{"formula": "aqueous Si–F bond cleavage in SiH₃-F by H2O with the assistance of HF", "case": "microsolvated by 3 extra waters, 1 mol/L etchant, associative route, not the most favorable path found", "xc": "PBE0-D3(BJ)/SMD//B3LYP-D4", "remark": "this method missed its lab check", "activation free energy at 25 °C (largest rise from the reactants or any earlier minimum) [kJ mol⁻¹]": 65.3}
{"formula": "the aqueous cleavage of the Si-O bond of Si(OH)F2-OSiH3 (a cluster model of SiO2) by F⁻", "case": "6 further explicit waters, etchant at 1 mol/L, associative path", "xc": "PBE0-D3(BJ)/SMD//B3LYP-D4", "remark": "this method missed its lab check", "activation free energy at 25 °C (largest rise from the reactants or any earlier minimum) [kJ mol⁻¹]": 50.8, "log10(k_Eyring/s⁻¹) per bond at 25 °C with 1 mol/L etchant": 3.9}
{"formula": "the aqueous cleavage of the Si-C bond of Si(OSiH3)(OH)2-CH3 (a cluster model of a low-k organosilicate) by OH⁻", "case": "3 further explicit waters, etchant at 1 mol/L, associative path", "xc": "PBE0-D3(BJ)/SMD//B3LYP-D4", "remark": "this method missed its lab check; B3LYP-D4 and ωB97M-V disagree, so the saddle may be misplaced", "activation free energy at 25 °C (largest rise from the reactants or any earlier minimum) [kJ mol⁻¹]": 135.3, "log10(k_Eyring/s⁻¹) per bond at 25 °C with 1 mol/L etchant": -10.9}
{"formula": "the aqueous cleavage of the Si-H bond of Si(GeH3)2F-H (a cluster model of SiGe) by F⁻", "case": "3 further explicit waters, etchant at 1 mol/L, associative path", "xc": "ωB97M-V/C-PCM//B3LYP-D4", "remark": "this method missed its lab check", "activation free energy at 25 °C (largest rise from the reactants or any earlier minimum) [kJ mol⁻¹]": 98.3, "log10(k_Eyring/s⁻¹) per bond at 25 °C with 1 mol/L etchant": -4.4}